{"compound": "Co3Ni4Pt2", "space_group": "C2/m", "method": "r²SCAN", "states at the Fermi level per eV per atom of its element (Co 3d)": 0.96, "states at the Fermi level per eV per atom of its element (Ni 3d)": 0.81, "states at the Fermi level per eV per atom of its element (Pt 5d)": 0.44}
{"compound": "Sc(NH3)Br3", "space_group": "P-1", "method": "r2SCAN+rVV10", "energy of formation [eV/atom]": -1.24}